Computed values

Al5PSb4 (I-4), neutral Sb-on-Al antisite (next to 4 Sb), 40-atom cell, from the pure elements by r²SCAN => ΔEf 2.16 eV
AgBO2 (No. 12), neutral oxygen-site vacancy (site 1 of 2), vs. pure elements, 32 atoms/cell by r²SCAN => ΔEf 5.04 eV
La2Y4Sn3O2 (No. 139), neutral yttrium-on-tin antisite (8-fold site), vs. pure elements, 33 atoms/cell by WC (remark: doubtful: it includes the strain energy of another functional's geometry) => ΔEf 5.32 eV
In7PAs4Sb2 (No. 1), neutral phosphorus-on-arsenic antisite (site 3 of 4), vs. pure elements, 28 atoms/cell by LDA (remark: doubtful: it includes the strain energy of another functional's geometry) => ΔEf 0.12 eV
ordered In0.5Ga0.5Sb (No. 6), neutral indium-site vacancy (site 3 of 3), vs. pure elements, 24 atoms/cell by r²SCAN (remark: doubtful) => ΔEf 2.37 eV
VSn3S6Se2 (No. 8), neutral copper interstitial, vs. pure elements, 24 atoms/cell by LDA (remark: doubtful: it includes the strain energy of another functional's geometry) => ΔEf -0.79 eV
Ba3Sr3As4P2 (No. 189), neutral copper interstitial, vs. pure elements, 36 atoms/cell by HSE (remark: doubtful: it includes the strain energy of another functional's geometry) => ΔEf 1.75 eV
Mo3N2 (No. 15), neutral molybdenum interstitial, 30-atom simulation cell, Mo-rich chemical potentials by r2SCAN+SOC (remark: doubtful: it includes the strain energy of another functional's geometry) => ΔEf 6.36 eV
V4AuAlC2 (P-6m2), neutral Au-on-Al antisite, 32-atom cell, from the pure elements by LDA (remark: doubtful: it includes the strain energy of another functional's geometry) => ΔEf 0.14 eV
Na5H4F (R-3m), neutral Li interstitial, 40-atom cell, from the pure elements by PET-OMat-S (machine-learned potential) => ΔEf 1.43 eV
Ba2AgGa4Ge3 (P-4m2), neutral Ga vacancy (site 1 of 3), 30-atom cell, from the pure elements by LDA (remark: doubtful: it includes the strain energy of another functional's geometry) => ΔEf 0.41 eV
HfTi2VSi8 (No. 1), neutral vanadium-on-silicon antisite (next to 2 Hf, 2 Si, 2 Ti and 2 V), vs. pure elements, 36 atoms/cell by HSE (remark: doubtful: it includes the strain energy of another functional's geometry) => ΔEf 0.50 eV
BaRh2Zn (No. 160), neutral zinc-site vacancy, vs. pure elements, 32 atoms/cell by r²SCAN => ΔEf 1.92 eV
AgInSe2O8 (C2/m), neutral O vacancy (site 3 of 3), 36-atom cell, from the pure elements by HSE => ΔEf 1.25 eV
BaV2F6 (No. 162), neutral fluorine-site vacancy, vs. pure elements, 27 atoms/cell by r2SCAN+D3(BJ)-ATM (remark: not the ground state; doubtful: it includes the strain energy of another functional's geometry) => ΔEf 6.18 eV
ZrSn4S2Se8 (No. 156), neutral selenium-on-tin antisite (site 1 of 4), vs. pure elements, 45 atoms/cell by SCAN+rVV10 (remark: doubtful: it includes the strain energy of another functional's geometry) => ΔEf 1.93 eV